Calculated properties

YTh3P7Cl in P1, close pair
functional: GGA-PBEsol
remark: doubtful: the average over energy may be far from the value at the Fermi level itself, and can even change the other way
density of states within about 0.4 eV of the Fermi level: 0.133 states/eV per atom

YScN₂ in Pmmn
functional: GGA-PBE
volume: 13.1 Å³/atom

PbZrSn2O8 in Cmm2
functional: GGA-PBEsol
density: 7.156 g/cm³
mean distance to the nearest neighbour: 2.083 Å
lattice constant a: 6.846 Å
lattice constant b: 6.865 Å
lattice constant c: 6.555 Å
mean distance from Sn to its 6 nearest neighbours: 2.079 Å

SnGe4SeTe4 in R3m, (11-20) surface, 6.3 Å film
functional: PET-MAD-S 1.6 (machine-learned potential)
surface energy: 0.44 J/m2